Computed values

Crystal; Space group; System; Method; Result; observed
LiH2AsO4; Pna21; (100) surface, ending in H (out of LiH2) over O, O, As, 2 O, LiH2, LiH (out of LiH2) and O, from the bulk band edges; hybrid DFT (HSE06); IP 8.80 eV; -
rubidium tetracyanoplatinate (Rb2Pt(CN)4); #74; (100) face, terminated by half a layer of Rb over N, from the bulk band edges; DFT (r2SCAN); IP 4.95 eV; -
Sr2MgBiSb; #36; C replacing Sb; r²SCAN+rVV10 with HSE06 band edges; "number of unpaired electrons per defect of charge 0 1; number of unpaired electrons per defect of charge -1 0.00"; -
zircon-type yttrium orthovanadate; -; -; DFT (r2SCAN); "energy above hull (E_hull) 0.0 meV per atom; cohesive energy of the solid 6.65 eV atom⁻¹; density ρ 4.24 g/cc"; density = 4.22 g/cm³ (298 K)
apatite-type barium fluoride phosphate(11-20) surface; -; terminated by half a layer of Ba4F2 over O, from the bulk band edges; hybrid DFT (HSE06); electron affinity -0.73 eV; -
CeGa2(10-10) surface; #191; terminated by Ga over Ce; DFT (r2SCAN); site-projected magnetic moment of the outermost Ce atoms 1.06 Bohr magnetons; -
SrMn(CO3)2; R-3; (0001) surface, ending in half a plane of Mn over CO3; r²SCAN+U; "unoccupied surface-state depth (Ec − Ess) 1.64 eV; half the trace of the surface stress tensor (tensile positive) -0.3 N/m"; -
gallium nitride (GaN); -; Sn replacing Ga complexed with Sn replacing Ga; DFT (r2SCAN); binding energy of the complex (energy released on pairing) for Sn_Ga⁺¹ + Sn_Ga⁺¹ -> (Sn_Ga–Sn_Ga)⁺² -0.50 eV; -